DFT results

formula; space group; system; method; remark; directionally averaged hole effective mass (harmonic mean) [m_e]
orthorhombic ordered Mg0.5Zn0.5F2; #65; -; DFT (LDA); -; 1.984
orthorhombic ordered Cd0.75Zn0.25S0.75Se0.25; #46; -; DFT (LDA); -; 0.244
trigonal lanthanum lutetium oxide (LaLuO3); #164; -; DFT (PBE); -; 3.785
rhombohedral ordered PbS0.25Se0.25Te0.5; #160; -; rVV10; -; 0.096
monoclinic scandium aluminate (ScAlO3); #8; -; rSCAN; doubtful; 1.632
CuPt-ordered In0.5Ga0.5P; #160; in the InAlP2 lattice; revPBE; -; 0.189
monoclinic ordered In0.2Ga0.6Al0.2P; #8; in the InGa3AlAs5 lattice; DFT (PBE); -; 0.133
orthorhombic sodium hydroxide (NaOH); #57; (010) in-plane biaxial strain of +1.5%; mBJ; doubtful; 2.463